Simulation summary

[r²SCAN] hexagonal Mg2PtAl3 [P63/mmc]: volume-normalized absorption cross section of a small nanosphere in water (400–700 nm) = 11 μm²/μm³, volume-normalized absorption cross section of a small nanosphere in water (700–1350 nm) = 4.8 μm²/μm³
[r²SCAN] tetragonal Mg2HfPd9 [P4/mmm]: volume-normalized absorption cross section of a small nanosphere in water (400–700 nm) = 13 μm²/μm³, volume-normalized absorption cross section of a small nanosphere in water (700–1350 nm) = 7.0 μm²/μm³
[r²SCAN] CsCl-type GdAg [Pm-3m]: volume-normalized absorption cross section of a small nanosphere in water (400–700 nm) = 28 μm²/μm³, volume-normalized absorption cross section of a small nanosphere in water (700–1350 nm) = 6.9 μm²/μm³
[r²SCAN] trigonal HfFe2P2 [P-3m1]: volume-normalized absorption cross section of a small nanosphere in water (400–700 nm) = 16 μm²/μm³, volume-normalized absorption cross section of a small nanosphere in water (700–1350 nm) = 5.5 μm²/μm³
[r²SCAN] tetragonal Sc2NbPd9 [P4/mmm]: volume-normalized absorption cross section of a small nanosphere in water (400–700 nm) = 8.1 μm²/μm³, volume-normalized absorption cross section of a small nanosphere in water (700–1350 nm) = 1.9 μm²/μm³
[r²SCAN] tetragonal Y2Pt3AgGe4 [P-4m2]: volume-normalized absorption cross section of a small nanosphere in water (400–700 nm) = 20 μm²/μm³, volume-normalized absorption cross section of a small nanosphere in water (700–1350 nm) = 7.0 μm²/μm³
[r²SCAN] tetragonal TiCuP2 [P4/nmm]: volume-normalized absorption cross section of a small nanosphere in water (400–700 nm) = 12 μm²/μm³, volume-normalized absorption cross section of a small nanosphere in water (700–1350 nm) = 4.0 μm²/μm³
[r²SCAN] cubic ScRu3C [Pm-3m]: volume-normalized absorption cross section of a small nanosphere in water (400–700 nm) = 5.8 μm²/μm³, volume-normalized absorption cross section of a small nanosphere in water (700–1350 nm) = 5.9 μm²/μm³
[r²SCAN] orthorhombic Y3Au2In9 [Immm]: volume-normalized absorption cross section of a small nanosphere in water (400–700 nm) = 11 μm²/μm³, volume-normalized absorption cross section of a small nanosphere in water (700–1350 nm) = 3.6 μm²/μm³
[r²SCAN] hexagonal Mg2PtGa [P63/mmc]: volume-normalized absorption cross section of a small nanosphere in water (400–700 nm) = 19 μm²/μm³, volume-normalized absorption cross section of a small nanosphere in water (700–1350 nm) = 4.6 μm²/μm³
[r²SCAN] Ti2Co3Si [P63/mmc]: volume-normalized absorption cross section of a small nanosphere in water (400–700 nm) = 11 μm²/μm³, volume-normalized absorption cross section of a small nanosphere in water (700–1350 nm) = 3.9 μm²/μm³
[r²SCAN] cubic Nb4Al2C [Fd-3m]: volume-normalized absorption cross section of a small nanosphere in water (400–700 nm) = 14 μm²/μm³, volume-normalized absorption cross section of a small nanosphere in water (700–1350 nm) = 4.1 μm²/μm³